At the RPBE//rev-vdW-DF2 level, the reaction MoO2(acac)2* → MoO2(CH3C(O)CHC(CH2)O)(acac)* + H* on Mo(321) precovered with 1.2 acac per nm² (1.67 nm² cell, acac: acetylacetonate) (remark: the clean surface was searched harder than the layer; it binds differently on the clean surface) shows a change in apparent activation energy relative to the clean surface, both measured from the gas phase of 1.09 eV.
At the optB88-vdW//rev-vdW-DF2 level, the dissociation of adsorbed CH₃OH to adsorbed CH₂OH and H on Ru(0001) with 2.5 preadsorbed acetylacetonate ligands per nm² (1.59 nm² cell, acac: acetylacetonate) (remark: the same calculation in rev-vdW-DF2 missed its lab check on clean surfaces' barriers; the barrier may be too high, as the path starts above the reactants' lowest state; the clean surface's cell may differ in width) shows a change in apparent activation energy relative to the clean surface, both measured from the gas phase of 0.18 eV.